First-principles data

Within PBEsol, Ni9 Sc1 Y2 in R-3m is found to have a density of states within about 0.4 eV of the Fermi level of 1.005 states/eV per atom, a spin polarisation near the Fermi level of -4.73 % and a largest spin moment on one atom of 0.073 μB.
N7 Nb2 Ti3 V2 in R3m (P = 20 GPa) was studied in LAK, where its density of states within about 0.4 eV of the Fermi level equals 0.518 states/eV per atom.
Within PBEsol+SOC, Ni3 Pt1 in I4/mmm (ferromagnetic order) is found to have a density of states within about 0.4 eV of the Fermi level of 1.537 states/eV per atom, a largest spin moment on one atom of 0.625 μB and a largest orbital moment on one atom, in size of 0.085 μB.
Within PBEsol, ordered Al4.5In1.5N in P-3m1 is found to have a density of states within about 0.4 eV of the Fermi level of 0.350 states/eV per atom.
Within r²SCAN, Ag1 Al1 Au1 in Cmmm is found to have a density of states within about 0.4 eV of the Fermi level of 0.229 states/eV per atom and an energy relative to the Fmm2 order of 19.18 meV/atom.
Co3 La1 Pu4 in I4/mcm was studied in BEEF-vdW (remark: doubtful), where its density of states within about 0.4 eV of the Fermi level equals 2.815 states/eV per atom, its spin polarisation near the Fermi level equals 75.50 % and its largest spin moment on one atom equals 5.451 μB.
Co1 Ir1 Mg1 Zr1 in F-43m was studied in MS2, where its density of states within about 0.4 eV of the Fermi level equals 0.374 states/eV per atom.
Within AM05, Ga2 Mn1 Ni3 in P-3m1 (uud state) is found to have a density of states within about 0.4 eV of the Fermi level of 0.627 states/eV per atom, a spin polarisation near the Fermi level of -9.48 % and a largest spin moment on one atom of 3.259 μB.
Within r²SCAN, Al1 Ir1 Rh1 Zn1 in P4_222 (remark: doubtful) is found to have a density of states within about 0.4 eV of the Fermi level of 0.285 states/eV per atom.
Within r2SCAN+SOC, Lu6 N2 O3 in C2/m (biaxial ε∥ = +1.5%, (100) plane) is found to have a density of states within about 0.4 eV of the Fermi level of 0.337 states/eV per atom.
O8 Ti3 W1 in Immm (biaxial ε∥ = +1.2%, (001) plane) was studied in PBEsol (remark: doubtful: the average over energy may be far from the value at the Fermi level itself, and can even change the other way), where its density of states within about 0.4 eV of the Fermi level equals 0.545 states/eV per atom.
ZrIrSi in Pnma (on the lattice of NbIrSi) was studied in r2SCAN+SOC, where its density of states within about 0.4 eV of the Fermi level equals 0.480 states/eV per atom.
Hf2IrPdSi2 in Pmn21 was studied in HSE06, where its density of states within about 0.4 eV of the Fermi level equals 0.380 states/eV per atom.
Co6 Cu2 Ir1 Ru6 in Cm (under uniaxial strain of +1.6% in the [001] direction) was studied in HISS (remark: not the ground state), where its density of states within about 0.4 eV of the Fermi level equals 0.420 states/eV per atom, its spin polarisation near the Fermi level equals -28.02 % and its largest spin moment on one atom equals 2.405 μB.
Within r2SCAN+rVV10, Hf4V2Ge5 in Ibam is found to have a density of states within about 0.4 eV of the Fermi level of 0.481 states/eV per atom.
Within PBEsol, Hf5BSn3 in P63/mcm is found to have a density of states within about 0.4 eV of the Fermi level of 0.533 states/eV per atom.
Al3 As3 Ga4 N4 in Imm2 was studied in PBEsol, where its density of states within about 0.4 eV of the Fermi level equals 0.114 states/eV per atom.
S1 Te7 V2 W2 in P3m1 (biaxial ε∥ = -2%, (0001) plane) was studied in TM, where its density of states within about 0.4 eV of the Fermi level equals 0.417 states/eV per atom, its spin polarisation near the Fermi level equals -3.23 % and its largest spin moment on one atom equals 0.860 μB.
Ca3 Hf1 Rh8 in P3m1 was studied in MS-B86bl, where its density of states within about 0.4 eV of the Fermi level equals 0.774 states/eV per atom.
Within HSE06, TaNbSn2Se6Te2 in P3m1 is found to have a density of states within about 0.4 eV of the Fermi level of 0.308 states/eV per atom.
Hf1 Mn2 S8 Zr2 in C2/m was studied in LDA, where its density of states within about 0.4 eV of the Fermi level equals 0.312 states/eV per atom, its spin polarisation near the Fermi level equals -3.80 % and its largest spin moment on one atom equals 3.915 μB.
Mo3 Re1 Sn4 W4 in Amm2 (biaxial ε∥ = +0.75%, (100) plane) was studied in PBEsol, where its density of states within about 0.4 eV of the Fermi level equals 0.433 states/eV per atom, its energy relative to the unstrained cell equals 2.179 meV/atom and its mean in-plane stress, positive in tension equals 2.339 GPa.
Within r²SCAN, Fe2As2O7 in P21/c is found to have a density of states within about 0.4 eV of the Fermi level of 0.185 states/eV per atom, a spin polarisation near the Fermi level of -94.21 % and a largest spin moment on one atom of 3.687 μB.
Within r²SCAN, Pb1 Pt2 Sn1 in Fdd2 is found to have a density of states within about 0.4 eV of the Fermi level of 0.407 states/eV per atom, a shear modulus (Hill average) of 39.39 GPa, a Young's modulus (Hill average) of 106.8 GPa, a Poisson's ratio (Hill average) of 0.356, a longitudinal speed of sound in a polycrystal of 3.555 km/s and a transverse speed of sound in a polycrystal of 1.680 km/s.